Relaxed structures from a DFT study of the reaction O-SiHCl2* + OH → O-SiCl2* + H2O (hydrogen abstraction by a radical; following O-H* + SiHCl3 → O-SiHCl2* + HCl; the grafted Si is bonded to one O of the surface) on α-cristobalite SiO2(101) with 4.9 single silanols per nm²

They can include metastable forms, forms that only their symmetry keeps from distorting, and reference structures, such as a clean host or a free molecule. Many lattices were held, and may come from another functional. Learned potentials proposed many of the starting structures, and made any amorphous part.

A slab (2 Cl, 17 H, 65 O and 33 Si atoms, net moment 1 μB), relaxed in r2SCAN+rVV10 with the first 40 atoms held:
117
Lattice="12.8567 0 0 -2.0524 12.6918 0 0 0 25" pbc="T T F"
H 7.08 2.814 6
H 3.353 5.987 6
H -0.375 9.16 6
H 8.755 12.333 6
H 1.73 0.184 6.474
H 10.859 3.357 6.474
H 7.132 6.53 6.474
H 3.405 9.703 6.474
O 5.86 1.102 7.332
O 2.133 4.275 7.332
O 11.262 7.448 7.332
O 7.535 10.621 7.332
Si 6.589 2.542 7.355
Si 2.862 5.715 7.355
Si -0.866 8.888 7.355
Si 8.264 12.061 7.355
Si 2.254 0.294 7.843
O 9.266 0.518 7.774
Si 11.383 3.467 7.843
O 5.539 3.691 7.774
Si 7.656 6.64 7.843
O 1.812 6.864 7.774
Si 3.929 9.813 7.843
O 10.942 10.037 7.774
O 0 2.816 7.898
O 9.129 5.989 7.898
O 5.402 9.162 7.898
O 1.675 12.335 7.898
Si 5.232 0.017 8.345
O 2.383 1.84 8.29
Si 1.505 3.19 8.345
O 11.512 5.013 8.29
Si 10.634 6.363 8.345
O 7.785 8.186 8.29
Si 6.907 9.536 8.345
O 4.058 11.358 8.29
O 7.806 2.577 8.414
O 4.078 5.75 8.414
O 0.351 8.923 8.414
O 9.48 12.096 8.414
Si 9.108 1.721 8.847
O 10.409 2.677 8.868
Si 5.379 4.891 8.854
O 6.68 5.849 8.865
Si 1.65 8.065 8.856
O 2.954 9.021 8.866
Si 10.777 11.237 8.85
O -0.774 12.191 8.867
O 5.24 0.65 9.83
O 1.534 3.838 9.82
O 10.662 7.019 9.818
O 6.92 10.171 9.828
O 5.207 4.295 10.346
O 10.544 10.66 10.339
O 8.935 1.144 10.351
O 1.455 7.501 10.358
O 0.115 2.157 11.243
O 9.194 5.37 11.223
Si 4.596 0.422 11.292
Si 0.876 3.587 11.266
Si 9.989 6.782 11.258
O 5.473 8.557 11.317
Si 6.28 9.957 11.291
O 1.766 11.696 11.297
O 3.592 1.637 11.641
O -0.161 4.781 11.598
O 8.976 7.987 11.604
O 5.292 11.198 11.614
Si 9.453 1.395 11.86
Si 5.689 4.534 11.876
Si 1.944 7.691 11.894
Si 11.081 10.847 11.856
O -0.308 10.203 11.997
O 10.906 0.762 12.141
O 7.162 3.918 12.14
O 3.414 7.065 12.105
O 9.565 2.959 12.226
O 5.812 6.106 12.206
O -1.633 12.411 12.238
O 2.06 9.249 12.306
O 5.793 0.468 12.386
Si 12.468 1.106 12.377
O 2.036 3.627 12.391
Si 8.704 4.322 12.362
O 11.151 6.781 12.385
Si 4.95 7.461 12.402
O 7.462 9.997 12.393
Si 1.207 10.62 12.382
Si -0.388 5.912 12.739
Si 5.068 12.322 12.744
Si 3.362 2.78 12.771
O 4.641 3.767 12.84
O 0.892 6.893 12.835
Si 8.762 9.108 12.758
O 10.052 10.081 12.843
O 8.398 0.645 12.854
O -0.158 1.767 13.847
O 8.949 4.98 13.834
O 1.31 11.324 13.834
O 5.098 8.034 13.906
H 9.874 4.989 14.128
H 0.748 1.716 14.189
O 2.989 2.122 14.209
O -0.765 5.197 14.156
H 5.987 8.211 14.236
O 8.407 8.4 14.178
O 4.905 11.619 14.187
H 8.75 7.514 14.337
H -0.316 4.372 14.372
H 3.605 1.493 14.606
H 1.774 10.884 14.561
H 8.833 0.586 14.705
O 8.744 0.305 15.636
Si 4.683 11.917 15.773
Cl 5.748 1.065 15.945
H 8.761 1.108 16.169
Cl 3.215 10.489 16.305

A slab (2 Cl, 17 H, 65 O and 33 Si atoms, net moment 1 μB), relaxed in r2SCAN+rVV10 with the first 40 atoms held:
117
Lattice="12.8567 0 0 -2.0524 12.6918 0 0 0 25" pbc="T T F"
H 7.08 2.814 6
H 3.353 5.987 6
H -0.375 9.16 6
H 8.755 12.333 6
H 1.73 0.184 6.474
H 10.859 3.357 6.474
H 7.132 6.53 6.474
H 3.405 9.703 6.474
O 5.86 1.102 7.332
O 2.133 4.275 7.332
O 11.262 7.448 7.332
O 7.535 10.621 7.332
Si 6.589 2.542 7.355
Si 2.862 5.715 7.355
Si -0.866 8.888 7.355
Si 8.264 12.061 7.355
Si 2.254 0.294 7.843
O 9.266 0.518 7.774
Si 11.383 3.467 7.843
O 5.539 3.691 7.774
Si 7.656 6.64 7.843
O 1.812 6.864 7.774
Si 3.929 9.813 7.843
O 10.942 10.037 7.774
O 0 2.816 7.898
O 9.129 5.989 7.898
O 5.402 9.162 7.898
O 1.675 12.335 7.898
Si 5.232 0.017 8.345
O 2.383 1.84 8.29
Si 1.505 3.19 8.345
O 11.512 5.013 8.29
Si 10.634 6.363 8.345
O 7.785 8.186 8.29
Si 6.907 9.536 8.345
O 4.058 11.358 8.29
O 7.806 2.577 8.414
O 4.078 5.75 8.414
O 0.351 8.923 8.414
O 9.48 12.096 8.414
Si 9.109 1.722 8.849
O 10.41 2.678 8.865
Si 5.378 4.891 8.853
O 6.68 5.849 8.865
Si 1.65 8.065 8.856
O 2.953 9.021 8.867
Si 10.777 11.237 8.851
O -0.773 12.189 8.868
O 5.249 0.634 9.838
O 1.535 3.838 9.82
O 10.67 7.017 9.817
O 6.909 10.167 9.832
O 5.195 4.297 10.345
O 10.537 10.666 10.342
O 8.941 1.155 10.352
O 1.452 7.5 10.358
O 0.124 2.137 11.23
O 9.186 5.358 11.2
Si 9.986 6.767 11.25
Si 4.59 0.405 11.291
Si 0.872 3.574 11.261
O 5.455 8.541 11.301
Si 6.264 9.942 11.292
O 1.739 11.688 11.291
O 3.586 1.624 11.623
O -0.172 4.761 11.594
O 8.972 7.974 11.584
O 5.273 11.174 11.635
Si 9.437 1.398 11.876
Si 5.678 4.526 11.875
Si 1.926 7.681 11.898
Si 11.054 10.843 11.865
O -0.335 10.193 12.012
O 10.897 0.77 12.141
O 7.151 3.916 12.128
O 3.397 7.064 12.121
O 9.559 2.966 12.24
O 5.792 6.096 12.219
O 2.03 9.24 12.32
O -1.654 12.402 12.265
O 5.759 0.429 12.414
Si 12.455 1.108 12.377
O 2.033 3.62 12.387
Si 8.693 4.324 12.353
O 11.14 6.76 12.384
Si 4.937 7.457 12.399
O 7.441 9.959 12.4
Si 1.182 10.613 12.371
Si -0.401 5.887 12.739
O 8.365 0.651 12.828
Si 3.354 2.763 12.756
O 4.633 3.748 12.837
O 0.874 6.878 12.834
Si 8.748 9.076 12.754
O 10.026 10.067 12.844
Si 5.069 12.322 12.75
O -0.156 1.798 13.833
O 8.919 5.028 13.809
O 1.322 11.337 13.821
O 5.101 8.048 13.897
H 9.827 4.988 14.146
H 0.757 1.758 14.16
O 2.981 2.078 14.185
O -0.761 5.162 14.154
H 8.688 7.406 14.244
H 5.999 8.21 14.214
O 8.419 8.33 14.161
O 4.916 11.614 14.201
H -0.395 4.282 14.304
H 3.525 1.341 14.49
H 1.57 10.796 14.58
Si 4.482 11.7 15.73
Cl 5.497 0.735 16.08
Cl 3.238 10.144 16.194
O 5.812 11.629 16.636
H 5.712 11.586 17.593
H 4.488 11.179 19.175

A slab (2 Cl, 15 H, 64 O and 33 Si atoms, net moment 1 μB), relaxed in r2SCAN+rVV10 with the first 40 atoms held:
114
Lattice="12.8567 0 0 -2.0524 12.6918 0 0 0 25" pbc="T T F"
H 7.08 2.814 6
H 3.353 5.987 6
H -0.375 9.16 6
H 8.755 12.333 6
H 1.73 0.184 6.474
H 10.859 3.357 6.474
H 7.132 6.53 6.474
H 3.405 9.703 6.474
O 5.86 1.102 7.332
O 2.133 4.275 7.332
O 11.262 7.448 7.332
O 7.535 10.621 7.332
Si 6.589 2.542 7.355
Si 2.862 5.715 7.355
Si -0.866 8.888 7.355
Si 8.264 12.061 7.355
Si 2.254 0.294 7.843
O 9.266 0.518 7.774
Si 11.383 3.467 7.843
O 5.539 3.691 7.774
Si 7.656 6.64 7.843
O 1.812 6.864 7.774
Si 3.929 9.813 7.843
O 10.942 10.037 7.774
O 0 2.816 7.898
O 9.129 5.989 7.898
O 5.402 9.162 7.898
O 1.675 12.335 7.898
Si 5.232 0.017 8.345
O 2.383 1.84 8.29
Si 1.505 3.19 8.345
O 11.512 5.013 8.29
Si 10.634 6.363 8.345
O 7.785 8.186 8.29
Si 6.907 9.536 8.345
O 4.058 11.358 8.29
O 7.806 2.577 8.414
O 4.078 5.75 8.414
O 0.351 8.923 8.414
O 9.48 12.096 8.414
Si 9.109 1.722 8.849
O 10.41 2.678 8.866
Si 5.379 4.891 8.853
O 6.679 5.849 8.865
Si 1.65 8.065 8.855
O 2.954 9.021 8.867
Si 10.777 11.237 8.851
O -0.773 12.189 8.868
O 5.245 0.638 9.836
O 1.534 3.84 9.819
O 10.668 7.019 9.817
O 6.911 10.169 9.831
O 5.198 4.297 10.345
O 10.541 10.663 10.34
O 8.942 1.152 10.352
O 1.454 7.499 10.356
O 0.121 2.148 11.236
O 9.185 5.367 11.207
Si 4.589 0.416 11.292
Si 0.871 3.584 11.262
Si 9.985 6.774 11.252
O 5.456 8.55 11.305
Si 6.265 9.949 11.291
O 1.74 11.699 11.299
O 3.586 1.636 11.627
O -0.17 4.773 11.594
O 8.973 7.983 11.587
O 5.275 11.185 11.628
Si 9.443 1.399 11.873
Si 5.682 4.53 11.875
Si 1.931 7.684 11.895
Si 11.061 10.847 11.863
O -0.329 10.196 12.015
O 10.901 0.769 12.141
O 7.155 3.918 12.131
O 3.402 7.066 12.121
O 9.563 2.968 12.229
O 5.799 6.101 12.212
O 2.039 9.245 12.31
O -1.646 12.408 12.252
O 5.766 0.446 12.407
Si 12.459 1.11 12.377
O 2.033 3.631 12.386
Si 8.697 4.325 12.355
O 11.141 6.772 12.384
Si 4.942 7.459 12.4
O 7.443 9.974 12.398
Si 1.188 10.616 12.375
Si -0.4 5.9 12.739
Si 5.071 12.333 12.74
O 8.374 0.654 12.832
Si 3.354 2.775 12.759
O 4.635 3.758 12.839
O 0.877 6.887 12.834
Si 8.75 9.09 12.752
O 10.03 10.076 12.844
O -0.152 1.786 13.839
O 8.928 5.016 13.815
O 1.332 11.324 13.83
O 5.109 8.045 13.9
H 9.838 4.977 14.148
H 0.76 1.748 14.167
O 2.976 2.097 14.19
O -0.767 5.181 14.155
H 6.011 8.185 14.217
O 8.408 8.354 14.162
O 4.899 11.617 14.192
H -0.363 4.325 14.34
H 8.721 7.45 14.28
H 3.545 1.397 14.53
H 1.611 10.783 14.578
Si 4.515 11.807 15.741
Cl 5.612 0.922 16.013
Cl 3.239 10.29 16.302
